{"formula": "MgHgSeS", "sg": "R3m", "case": "Znᵢ defect", "xc": "r²SCAN+rVV10", "change in total magnetization of the cell upon insertion of one Zn atom [μ_B]": 0.00}
{"formula": "NiPt3Si4", "sg": "P21/m", "case": "interstitial Zn", "xc": "r2SCAN meta-GGA", "change in total magnetization of the cell upon insertion of one Zn atom [μ_B]": 0.00}
{"formula": "ilmenite-type LiNbO3", "sg": "R-3", "case": "interstitial Zn", "xc": "r2SCAN meta-GGA", "change in total magnetization of the cell upon insertion of one Zn atom [μ_B]": 2}
{"formula": "Ni₁₃Pd₂", "sg": "P1̄", "case": "Znᵢ defect", "xc": "r2SCAN meta-GGA", "change in total magnetization of the cell upon insertion of one Zn atom [μ_B]": -0.95}
{"formula": "Hg₂CdSe₃", "sg": "Cc", "case": "Znᵢ defect", "xc": "r²SCAN+rVV10", "change in total magnetization of the cell upon insertion of one Zn atom [μ_B]": 0.00}
{"formula": "VMoC", "sg": "P3m1", "case": "Znᵢ defect", "xc": "r2SCAN meta-GGA", "change in total magnetization of the cell upon insertion of one Zn atom [μ_B]": 0.00}
{"formula": "Mo₅B₃", "sg": "I4/mcm", "case": "Znᵢ defect", "xc": "r2SCAN meta-GGA", "change in total magnetization of the cell upon insertion of one Zn atom [μ_B]": 0.00}
{"formula": "HfZrN₂", "sg": "R3̄m", "case": "Znᵢ defect", "xc": "r2SCAN meta-GGA", "change in total magnetization of the cell upon insertion of one Zn atom [μ_B]": 0.00}
{"formula": "YZr2N3", "sg": "I4/mmm", "case": "interstitial Zn", "xc": "r2SCAN meta-GGA", "change in total magnetization of the cell upon insertion of one Zn atom [μ_B]": 0.00}